Relaxed structures from a DFT study of the gas-phase abstraction Rh(EtCp)(chd) + Br → Rh(cyclo[C(CH2CH2)CHCHCHCH])(chd) + HBr; chd: 1,3-cyclohexadiene

They can include metastable forms and fragments. Learned potentials proposed many of the starting structures.

The reactants' complex (1 Br, 13 C, 17 H and 1 Rh atoms, doublet), relaxed in ωB97X-D3(BJ):
32
pbc="F F F"
Rh -0.311 0.187 0.498
C 1.423 0.453 -2.766
H 2.383 0.529 -2.228
H 0.916 -0.471 -2.452
H 1.65 0.376 -3.84
C 0.52 1.653 -2.489
H -0.441 1.513 -3.006
H 0.975 2.573 -2.899
C 0.23 1.883 -1.031
C -1.026 2.276 -0.486
H -1.957 2.341 -1.045
C -0.891 2.384 0.924
H -1.682 2.65 1.624
C 0.493 2.207 1.247
H 0.935 2.281 2.241
C 1.175 1.867 0.049
H 2.24 1.655 -0.042
C -0.014 -0.756 2.363
H 0.148 -0.109 3.229
C 1.066 -1.083 1.474
H 2.069 -0.683 1.644
C 0.688 -1.736 0.276
H 1.443 -1.803 -0.513
C -0.355 -2.834 0.305
H 0.147 -3.768 0.616
H -0.734 -2.989 -0.713
C -1.514 -2.482 1.254
H -1.614 -3.232 2.058
H -2.462 -2.463 0.701
C -1.302 -1.131 1.907
H -2.162 -0.71 2.437
Br -2.036 -0.577 -1.335
